At the DFT-PBEsol level, Ru_Si in zinc-blende Ge₀.₅Si₀.₅ (ordered structure, neutral charge state) (remark: from a small supercell, whose images affect the defect strongly) shows a distance from Ru to Ge (the 4 nearest Ge) of 2.37 Å and a stretching force constant between Ru and Ge (the 4 nearest Ge) of 9.9 eV/Å².